Compound & System & Functional & Remark & Result \\
\hline
SiH2(NHtBu)2 adsorbed on bare α-Al2O3(0001) & molecular adsorption, coverage 0.73 nm⁻² & r2SCAN+rVV10 & partly dissociated, with a bond stretched by over 18%; a bond of the surface opens & net Bader charge of the adsorbate 0.01 e; adsorption-induced vacuum level shift -0.50 eV \\
SiH2Cl adsorbed on Si-terminated CoSi2(111) precovered with 4.0 (Cp) per nm² & 1.49 nm² cell & rev-vdW-DF2 & the surface itself rearranges & net Bader charge of the adsorbate -0.29 e; work-function difference between the surface with and without the adsorbate 0.15 eV; highest harmonic wavenumber of the adsorbate 2258 cm^-1 \\
CH$_{3}$C(CH)NH$_{2}$/Rh(111) & - & rev-vdW-DF2 & - & net Bader charge of the adsorbate -0.12 e; ΔΦ (after minus before adsorption) at one adsorbate per 1.01 nm² -1.15 eV; highest harmonic wavenumber of the adsorbate 3398 cm^-1 \\
CHCCC/Ru(0001) & - & rev-vdW-DF2 & - & net Bader charge of the adsorbate -1.01 e; ΔΦ (after minus before adsorption) at one adsorbate per 1.02 nm² -0.27 eV; highest harmonic wavenumber of the adsorbate 3058 cm^-1 \\
Ru(tmm)(CO)2 adsorbed on Al-terminated RuAl(100) & tmm: trimethylenemethane & rev-vdW-DF2 & a bond is so stretched that an adsorbate may be little more than its pieces & net Bader charge of the adsorbate -3.15 e; ΔΦ (after minus before adsorption) at one adsorbate per 1.07 nm² 1.21 eV; highest harmonic wavenumber of the adsorbate 3058 cm^-1 \\
CH2F2 adsorbed on Si(100)-(2×1), with one OH and one H on each dimer, and every OH on the same side of the row & coverage 0.85 per nm², intact & r2SCAN+rVV10 & - & net Bader charge of the adsorbate -0.03 e; adsorption-induced vacuum level shift -0.13 eV \\
TiBr$_{4}$ on clean Ir(111) & molecular adsorption, coverage 0.98 nm⁻² & r2SCAN+rVV10 & - & net Bader charge of the adsorbate 0.02 e; ΔΦ$_{ads}$ -0.16 eV \\
Ti(cyclo[CCHCHCHCHCH]) adsorbed on Si-terminated C54-TiSi2(111) & - & rev-vdW-DF2 & - & net Bader charge of the adsorbate 0.10 e; ΔΦ (after minus before adsorption) at one adsorbate per 1.36 nm² -0.55 eV; highest harmonic wavenumber of the adsorbate 3120 cm^-1 \\
BHOH/Mo(111) & - & rev-vdW-DF2 & - & net Bader charge of the adsorbate -0.74 e; ΔΦ (after minus before adsorption) at one adsorbate per 1.2 nm² -0.31 eV; highest harmonic wavenumber of the adsorbate 3551 cm^-1 \\
HNEtMe adsorbed on α-cristobalite SiO2(101) with 4.9 single silanols per nm² & molecular adsorption, coverage 0.61 nm⁻² & r2SCAN+rVV10 & at best metastable, as a reacted form is lower in r2SCAN+rVV10 & net Bader charge of the adsorbate 0.14 e; adsorption-induced vacuum level shift -0.50 eV \\
COH on Si-terminated hexagonal MoSi$_{2}$(10-11) & - & rev-vdW-DF2 & - & net Bader charge of the adsorbate -0.82 e; ΔΦ (after minus before adsorption) at one adsorbate per 1.07 nm² -0.26 eV; highest harmonic wavenumber of the adsorbate 3457 cm^-1 \\
Me2S adsorbed on bare Cu(111) & molecular adsorption, coverage 1.14 nm⁻² & r2SCAN+rVV10 & - & net Bader charge of the adsorbate 0.09 e; ΔΦ$_{ads}$ -1.18 eV \\
SiMe2Cl2 adsorbed on bare W(110) & coverage 0.88 per nm², intact & r2SCAN+rVV10 & at best metastable, as a reacted form is lower in r2SCAN+rVV10 & net Bader charge of the adsorbate -0.06 e; ΔΦ$_{ads}$ -1.51 eV \\
AlCl3 on clean NiAl(110) & coverage 1.08 × 10¹⁴ cm⁻², molecular state & r2SCAN+rVV10 & - & net Bader charge of the adsorbate -0.25 e; ΔΦ$_{ads}$ 0.56 eV \\
SiClCH3 adsorbed on Si-terminated HfSi(210) (axes b < c < a) & - & rev-vdW-DF2 & some starts fell apart, so it may be short-lived & net Bader charge of the adsorbate -0.48 e; ΔΦ (after minus before adsorption) at one adsorbate per 1.07 nm² -0.15 eV; highest harmonic wavenumber of the adsorbate 3036 cm^-1 \\
CHNC(CH$_{3}$)NC/Co(0001) & - & rev-vdW-DF2 & some starts fell apart, so it may be short-lived & net Bader charge of the adsorbate -0.94 e; ΔΦ (after minus before adsorption) at one adsorbate per 0.85 nm² -0.78 eV; highest harmonic wavenumber of the adsorbate 3062 cm^-1 \\
TiCl$_{4}$/a-HfO$_{2}$ with 6.7 surface OH groups per nm² & molecular adsorption, coverage 0.84 nm⁻² & r2SCAN+rVV10 & one small patch, and a learned potential made the glass; a bond of the surface opens & net Bader charge of the adsorbate -0.45 e; adsorption-induced vacuum level shift 1.45 eV \\
cyclo[CH2CH2CH2CH2CH] adsorbed on Si-terminated Mo3Si(110) & - & rev-vdW-DF2 & - & net Bader charge of the adsorbate -0.60 e; ΔΦ (after minus before adsorption) at one adsorbate per 1.35 nm² -0.38 eV; highest harmonic wavenumber of the adsorbate 2993 cm^-1 \\